First-principles data

Calculations on an In atom (neighbours O at 1.99, 2.07, 2.13 and 2.27 Å; nearest metal Ga at 3.00 Å; 2.29 Å from the defect) at an O vacancy (charge +1; the missing O was bonded to 4 In; nearest metals In at 2.2 Å, In at 2.3 Å, In at 2.3 Å, Ga at 3.3 Å and Ga at 3.6 Å) in amorphous oxide of In and Ga in the atomic ratio 1:2 with LAK on r2SCAN geometries (remark: a learned potential made the glass; it may ionize in a larger cell; this form is never the stable one in HSE06) yield a s-projected atomic spin population (PAW sphere) of 0.040 electrons, an atomic p spin population (PAW sphere) of 0.025 electrons and a spin-up minus spin-down d occupation in the atom's PAW sphere of 0.008 electrons. Calculations on an isolated H⁰–Mn⁰ atom pair (lowest electronic state found, relative to the separate atoms) with scalar-relativistic ωB97M-V (remark: not checked against measurements) yield an interatomic potential at 0.6 Å of 35.51 eV, an interatomic potential at 0.7 Å of 20.54 eV, an interatomic potential at 0.8 Å of 11.98 eV, an interatomic potential at 0.9 Å of 6.747 eV, an interatomic potential at 1 Å of 3.428 eV and an interatomic potential at 1.1 Å of 1.311 eV. Calculations on Pmn21-HfO₂ (polar orthorhombic) as a freestanding (110) slab 8 cation layers thick (indexed on a 3.4 × 5.1 × 3.8 Å cell, bare) with r2SCAN+rVV10 (remark: not checked against measurements) yield a mean interplanar spacing of cation planes 1 and 2 over both film surfaces, indexed from each surface inwards of 2.804 Å, a mean interplanar spacing of cation planes 2 and 3 over both film surfaces, indexed from each surface inwards of 2.840 Å, a mean interplanar spacing of cation planes 3 and 4 over both film surfaces, indexed from each surface inwards of 2.836 Å and a mean interplanar spacing of cation planes 4 and 5 over both film surfaces, indexed from each surface inwards of 2.837 Å. With r2SCAN + a Boltzmann size-effect model, we obtain for ZrIr (Cmcm) ((100) top surface, current along [001], single crystal with fully diffuse surfaces) (remark: not checked against measurements; its bulk resistivity comes from a calculation that missed its lab check) a resistivity at 295 K for a film thickness of 5 nm of 33.9 uOhm cm, a resistivity at 295 K for a film thickness of 10 nm of 24.8 uOhm cm and a resistivity at 295 K for a film thickness of 20 nm of 19.7 uOhm cm. With rev-vdW-DF2, we obtain for the Co(CO)₂* fragmentation step giving Co(CO)* + CO* on a CoAl(110) slab with an Al/Co mixed termination (remark: this method puts whole depositions too far uphill) a reaction energy with each species adsorbed separately of 0.15 eV. With transition-state theory on RPBE//r2SCAN+rVV10, we obtain for the etch step *WOCl + *Cl → WOCl2(g) (the W is an adatom, and takes Cl from the terrace) on W(110) bearing 3.5 terrace Cl per nm² (1.13 nm² cell) (remark: not checked against measurements; the products lie above the transition state) a log10 of the rate constant for crossing the barrier (in s⁻¹) at 25 °C of -1.2, a log10 of the rate constant for crossing the barrier (in s⁻¹) at 250 °C of 5.1 and a log10 of the rate constant for crossing the barrier (in s⁻¹) at 600 °C of 8.4. With r2SCAN+rVV10, we obtain for a free-standing (111) film of 5 cation layers cut from polar orthorhombic (Pca21) ZrO2 (polar axis c, with 1 HF taken up on each face per 46 Å² cell) (remark: not checked against measurements; it may have no barrier to the lower form; only metastable) an average metal–oxygen bond distance for O bonded to 4 cations at the negatively poled surface of 2.20 Å, an average Bader charge of O bonded to 4 cations at the negative polar face of -1.34 e, an average M–OH distance for OH bridging 2 metal centers on the P− side of 2.17 Å and a mean Bader charge of μ_2-OH on the face at the negative end of the polarization of -0.67 e. Calculations on H atom transfer from adsorbed CNH to the Al-terminated RuAl(100) surface, leaving CN* with rev-vdW-DF2 (remark: a much lower path may exist) yield a r(N···H) of the scissile bond in the transition structure of 1.46 Å, a modulus of the imaginary harmonic frequency of the transition structure on a rigid slab of 993 cm-1, a transition-state net Bader charge of the adsorbate of -1.67 e and a ZPE(TS) − ZPE(reactant state) of -0.18 eV. Calculations on the band of the bend of OH bonded to Si (mixed with the Si-O stretch of OH bonded to Si; motion of the slab's own bonds; one mode per cell) at the reacting site after the step O-H* + Si(nPr)Cl3 → O-Si(nPr)Cl2* + HCl on OH-terminated amorphous SiO₂ (4.1 OH nm⁻²) (1.5 nm² cell) with DFT-PBEsol (remark: not checked against measurements; one small patch, and a learned potential made the glass; the product may have lower forms) yield an IR band intensity per simulation cell (electric field along the surface normal) of 1.2 km/mol. Calculations on the reaction HfCl4 → HfCl3* + Cl* at a full inhibitor layer of acetylacetone (enol) (bound by Hacac → C5H7O2* + H*; 2.6 per nm²) on bare C54 TiSi₂(001) surface (1.57 nm² cell) with r2SCAN+rVV10 (remark: not checked against measurements; an unconfirmed saddle; other bonds change too; the inhibitors move aside, over an unknown barrier; the slab has a lower form) yield an ETS relative to the separated reactants of 0.34 eV, an activation energy from the adsorbed state of 0.89 eV and a ΔETS, inhibited minus uninhibited surface, each at its best site of 3.74 eV. With a collision-limit estimate on ωB97M(2)//PBE0-D3(BJ), we obtain for the gas-phase reaction [InMe2(NEt2)]2 → 2 InMe2(NEt2) (remark: not checked against measurements) an upper-bound log10 k(p→∞) at 200 °C, with k in s⁻¹ of -2.4, an upper-bound log10 k(p→∞) at 300 °C, with k in s⁻¹ of 1.5 and an upper-bound log10 k(p→∞) at 400 °C, with k in s⁻¹ of 4.2. With rev-vdW-DF2, we obtain for the reaction (Cp)* → CHCHCHCHCH* on Rh(111) precovered with 9.9 O per nm² (1.01 nm² cell) (remark: this method missed its lab check on clean surfaces' barriers; the layer rearranges into a higher form than its reference, and a lower one may exist; the search may have missed a lower arrangement of the layer) an ETS − EIS, with the adsorbed reactant as initial state of 1.69 eV, a reverse activation barrier from the adsorbed product of 0.23 eV and a transition-state destabilization relative to the clean surface, both energies referenced to the gas (positive = less stable) of 1.89 eV. With rev-vdW-DF2//r2SCAN+rVV10, we obtain for the etch step (*Ge)(*GeH)(*Si)SiH + HCl(g) → (*Ge)(*GeH)SiHCl + *SiH (HCl breaking the Si-Si back bond) on Si₀.₅Ge₀.₅(100)(2×1) with two H per dimer (one on each atom) (at the Si that starts bonded to H at 1.49, Si at 2.36, Ge at 2.40 and Ge at 2.45 Å, whose 2.36 Å bond breaks, 1.22 nm² cell) (remark: not checked against measurements; one random arrangement of the alloy) an adsorption energy E_ads before reaction (negative = exothermic) of -0.18 eV and an E(product) − E(separated reactants) of -0.32 eV. Calculations on the gas-phase reaction SbH2(OiPr) → SbH2(OH) + propene with ωB97M-V//PBE0-D3(BJ) (remark: not checked against measurements) yield a ΔH‡ (298 K), one step of 249.3 kJ/mol, a one-step Gibbs energy of the transition state relative to the reactants at 298 K and 1 bar of 247 kJ/mol, a one-step Gibbs energy of the transition state relative to the reactants at 500 K and 1 bar of 245 kJ/mol and a one-step Gibbs energy of the transition state relative to the reactants at 700 K and 1 bar of 243 kJ/mol. With DFT-PBEsol, we obtain for perovskite SrTiO3 with 1 Ga for Ti and 1 Nb for Ti in 8 formula units (lowest arrangement found, stress-free, space group P1, pseudocubic axes a ≤ b ≤ c, single domain at 0 K and fixed strain) (remark: the same calculation in r2SCAN+rVV10 missed its lab check; a very soft mode makes the permittivity uncertain along one axis; functionals disagree over twofold along one direction; the cell is polar, so this may be a frozen ferroelectric's response; omits the quantum motion that keeps real SrTiO3 non-polar) a minimum principal static relative permittivity of 111, a second-largest eigenvalue of the total (electronic + ionic) dielectric tensor of 128 and a highest principal value of the static permittivity tensor of 352. With r2SCAN with semicore states, we obtain for a Ga atom (bonded to 4 O at 1.84 to 1.87 Å) in amorphous phase of In-Ga-Zn-O with 2:1:1 cation stoichiometry (defect-free, quenched sample 7) (remark: such values missed their lab check; a learned potential made the glass) a ⁷¹Ga NMR quadrupolar coupling parameter C_Q of 5.9 MHz. With r2SCAN+rVV10, we obtain for Hf₀.₅Zr₀.₅O₂ (polar orthorhombic Pca2₁) doped with Al on 6.25% of the cation sublattice and charge-balanced by vacancies on 1.56% of O sites ((001) film at -1% biaxial strain, one quasi-random Hf15Zr15Al2O63 cell, uniform polarization reversal through the tetragonal structure) (remark: this method missed its lab check; the tetragonal structure is distorted; real films switch at far lower fields) a forward intrinsic coercive field (maximum-slope estimate from the switching path) of 8.8 MV/cm and a homogeneous-switching coercive field from the path's steepest slope, backward of 6.4 MV/cm. With rev-vdW-DF2//r2SCAN+rVV10, we obtain for the reaction [C2H5O]* + Mo(CO)6 → [C2H5O]Mo(CO)5* + CO at a full inhibitor layer of ethanol (bound by EtOH → C2H5O* + ½ H2; 5.9 per nm²) on bare (110) face of molybdenum (1.54 nm² cell) (remark: not checked against measurements) a reaction energy with the products still adsorbed, referenced to the separated reactants of -0.54 eV. Calculations on a Ga atom (neighbours O at 1.80, 1.83, 1.89 and 1.91 Å; nearest metal Zn at 3.04 Å; 2.96 Å from the defect) at interstitial H (charge 0; as H on metal; nearest metals In at 1.8 Å, Ga at 3.0 Å, Ga at 3.6 Å, Zn at 3.6 Å and Zn at 4.3 Å) in InGaZnO₄ (amorphous, low density, 4.75 g/cm³) with LAK on r2SCAN geometries (remark: a learned potential made the glass; the structure isn't a minimum in HSE06; the isotropic part lacks core polarization; this form is never the stable one in HSE06) yield a ⁶⁹Ga Fermi-contact hyperfine constant of -44.1 MHz, a principal ⁶⁹Ga hyperfine coupling constant of smallest magnitude of -41.9 MHz, an intermediate-magnitude principal value of the ⁶⁹Ga hyperfine tensor of -44.5 MHz and a principal ⁶⁹Ga hyperfine coupling constant of largest magnitude of -45.8 MHz. With optB88-vdW//rev-vdW-DF2, we obtain for the elementary step CH₃CCHC* + * → CH₂CCHC* + H* on θ-CuAl₂(001) with Al termination (remark: not checked against measurements; the surface itself rearranges) a reaction energy with each species adsorbed separately of 0.57 eV. Calculations on atomic C adsorbed on N/Ti-terminated TiN(100) with rev-vdW-DF2 (remark: this method missed its lab check) yield an energy of formation from CH₄(g) and H₂(g) of 3.19 eV. With DFT-r2SCAN, we obtain for Sn diffusion via vacancies in cubic CoSi₂ (#225) (on Si's site, paired with a vacancy of Si) (remark: this method missed its lab check; a structure wasn't relaxed in its final electronic state) a diffusion activation energy at constant vacancy concentration of 1.26 eV. With B3LYP-D4/C-PCM with 12 explicit outer waters, we obtain for aqueous-phase [PtCl(OH)(H₂O)₂] (square planar, singlet) a Pt–Cl bond length (avg.) of 2.315 Å, a ⟨r(Pt–OOH)⟩ of 2.008 Å, a mean bond length ⟨Pt–Ow⟩ of 2.088 Å, a number of H-bonds donated to outer-shell waters of 4 and a total number of HBs accepted from the outer solvating waters of 4. Calculations on the reactant complex of the gas-phase abstraction Pt(MeCp)(CH3)3 + CH3 → Pt(cyclo[C(CH2)CHCHCHCH])(CH3)3 + CH4 (doublet) with r2SCAN-D4//ωB97X-D3(BJ) (remark: not checked against measurements) yield a H_rel (298 K, separated reactants as zero) of -2.5 kJ/mol.